* single O atom on suspended graphene containing a Stone–Wales defect: HSE06-D3(BJ) on r2SCAN+rVV10 geometries (remark: r2SCAN+rVV10 missed the one such barrier measured; bonds of the sheet break open; partly strain, at r2SCAN+rVV10's lattice constant) energy of the penetration transition state with respect to the isolated atom -0.98 eV, relative energy at the transition state for passing through the sheet (reference ½ O2) 1.70 eV, ETS for crossing the sheet vs an adatom on the pristine sheet 0.62 eV
* single F atom on free-standing graphene, divacancy with 4 rim C → N substitutions: r2SCAN+rVV10 (remark: r2SCAN+rVV10 missed the one such barrier measured) energy of the penetration transition state with respect to the isolated atom 0.35 eV, relative energy at the transition state for passing through the sheet (reference ½ F2) 1.19 eV, ETS for crossing the sheet vs an adatom on the pristine sheet 1.86 eV
* one Br atom on free-standing monolayer 1H-WS2 with two S vacancies, one in each face and as close as they can be: rev-vdW-DF2 on r2SCAN+rVV10 geometries (remark: r2SCAN+rVV10 missed the one such barrier measured; bonds of the sheet break open; new bonds form within the sheet; an electronic state is unsure; partly strain, at r2SCAN+rVV10's lattice constant) energy of the penetration transition state with respect to the isolated atom 2.11 eV, relative energy at the transition state for passing through the sheet (reference ½ Br2) 3.34 eV, ETS for crossing the sheet vs an adatom on the pristine sheet 2.91 eV
* single Ca atom on suspended single-layer 1T-HfSe2 with one V_Se in the top face: rev-vdW-DF2 on r2SCAN+rVV10 geometries (remark: the same calculation in r2SCAN+rVV10 missed its lab check; may not be converged) transition-state energy relative to the isolated atom, for passage through the sheet -0.06 eV, ΔETS for passing through the sheet (ref. adatom on pristine sheet) 3.18 eV
* single V atom on Te-deficient freestanding monolayer 1H-MoTe2, one Te atom removed from the top surface: RPBE on r2SCAN+rVV10 geometries (remark: the same calculation in r2SCAN+rVV10 missed its lab check; the top is a crossing of two electronic states) transition-state energy relative to the isolated atom, for passage through the sheet -1.14 eV, ΔETS for passing through the sheet (ref. adatom on pristine sheet) 0.32 eV
* one Ga atom on free-standing monolayer 1H-MoTe2 with two Te vacancies, one in each face and as close as they can be: RPBE on r2SCAN+rVV10 geometries (remark: the same calculation in r2SCAN+rVV10 missed its lab check) transition-state energy relative to the isolated atom, for passage through the sheet -1.23 eV, ΔETS for passing through the sheet (ref. adatom on pristine sheet) -0.47 eV
* one hafnium atom on free-standing monolayer 1H-WSe2 with oxygen in place of one selenium of the upper face: HSE06+rVV10 on r2SCAN+rVV10 geometries (remark: the same calculation in r2SCAN+rVV10 missed its lab check; the top is a crossing of two electronic states; the highest hop lies on one face, not in the crossing) transition-state energy relative to the isolated atom, for passage through the sheet -1.37 eV, ΔETS for passing through the sheet (ref. adatom on pristine sheet) 0.28 eV
* one vanadium atom on free-standing monolayer 1H-WSe2 with oxygen in place of one selenium of the upper face: rev-vdW-DF2 on r2SCAN+rVV10 geometries (remark: the same calculation in r2SCAN+rVV10 missed its lab check; the path crosses beside the opening) transition-state energy relative to the isolated atom, for passage through the sheet -0.79 eV, ΔETS for passing through the sheet (ref. adatom on pristine sheet) 0.98 eV
* one Sr atom on defect-free freestanding single-layer 1T-HfS2: rev-vdW-DF2 on r2SCAN+rVV10 geometries (remark: the same calculation in r2SCAN+rVV10 missed its lab check; may not be converged) transition-state energy relative to the isolated atom, for passage through the sheet 2.25 eV
* one V atom on free-standing monolayer 1T-PtS2 with one S vacancy in the upper face: r2SCAN+rVV10 (remark: this method missed its lab check) transition-state energy relative to the isolated atom, for passage through the sheet -3.25 eV, ETS for penetration vs. bulk V 1.66 eV
* one F atom on defective freestanding ML 1H-WS2 (single S vacancy in the top plane): RPBE-D3(0) on r2SCAN+rVV10 geometries (remark: r2SCAN+rVV10 missed the one such barrier measured; bonds of the sheet break open; partly strain, at r2SCAN+rVV10's lattice constant) energy of the penetration transition state with respect to the isolated atom 2.33 eV, relative energy at the transition state for passing through the sheet (reference ½ F2) 3.31 eV, ETS for crossing the sheet vs an adatom on the pristine sheet 3.73 eV
* Sr adatom on free-standing single-layer 1H-MoS2 containing three empty S columns about one ring: r2SCAN+rVV10 (remark: this method missed its lab check) transition-state energy relative to the isolated atom, for passage through the sheet -0.31 eV, ETS for penetration vs. bulk Sr 1.67 eV, ΔETS for passing through the sheet (ref. adatom on pristine sheet) 1.45 eV
* single Mn atom on freestanding InSe monolayer with one Se vacancy in the top Se layer: HSE06+rVV10 on r2SCAN+rVV10 geometries (remark: the same calculation in r2SCAN+rVV10 missed its lab check) transition-state energy relative to the isolated atom, for passage through the sheet -1.09 eV, ΔETS for passing through the sheet (ref. adatom on pristine sheet) -0.63 eV
* one Cl atom on free-standing graphene with a 21.8° tilt boundary of pentagons and heptagons: HSE06-D3(BJ) on r2SCAN+rVV10 geometries (remark: r2SCAN+rVV10 missed the one such barrier measured; bonds of the sheet break open; partly strain, at r2SCAN+rVV10's lattice constant) energy of the penetration transition state with respect to the isolated atom 7.84 eV, relative energy at the transition state for passing through the sheet (reference ½ Cl2) 9.16 eV, ETS for crossing the sheet vs an adatom on the pristine sheet 8.52 eV
* single Y atom on freestanding InSe monolayer with one Se vacancy in the top Se layer: rev-vdW-DF2 on r2SCAN+rVV10 geometries (remark: the same calculation in r2SCAN+rVV10 missed its lab check; may not be converged) transition-state energy relative to the isolated atom, for passage through the sheet -3.22 eV, ΔETS for passing through the sheet (ref. adatom on pristine sheet) 0.32 eV
* one Se atom on free-standing h-BN monolayer with a four-atom pore (one N plus its three neighbours removed) lined by 6 substitutional O: r2SCAN+rVV10 (remark: r2SCAN+rVV10 missed the one such barrier measured) energy of the penetration transition state with respect to the isolated atom 1.06 eV, ETS for crossing the sheet vs an adatom on the pristine sheet 1.50 eV
* individual P atom on a defect-free, free-standing trigonal prismatic (1H) WS2 monolayer: rev-vdW-DF2 on r2SCAN+rVV10 geometries (remark: r2SCAN+rVV10 missed the one such barrier measured; partly strain, at r2SCAN+rVV10's lattice constant) energy of the penetration transition state with respect to the isolated atom 3.07 eV
* one Re adatom on free-standing monolayer 1T-PtSe2 with one Pt vacancy: rev-vdW-DF2 on r2SCAN+rVV10 geometries (remark: the same calculation in r2SCAN+rVV10 missed its lab check; the top is a crossing of two electronic states) transition-state energy relative to the isolated atom, for passage through the sheet -3.56 eV
* single Hf atom on freestanding 1H-MoTe2 monolayer with an Te divacancy formed by removing the top and bottom Te atoms of one column: HSE06+rVV10 on r2SCAN+rVV10 geometries (remark: the same calculation in r2SCAN+rVV10 missed its lab check; the saddle is unconfirmed) transition-state energy relative to the isolated atom, for passage through the sheet -5.84 eV, ΔETS for passing through the sheet (ref. adatom on pristine sheet) -3.62 eV
* one Ca adatom on free-standing monolayer 1T-PtSe2 with one Pt vacancy: RPBE on r2SCAN+rVV10 geometries (remark: the same calculation in r2SCAN+rVV10 missed its lab check; the atom pulls one of the sheet's from its place) transition-state energy relative to the isolated atom, for passage through the sheet -2.70 eV, ΔETS for passing through the sheet (ref. adatom on pristine sheet) -0.80 eV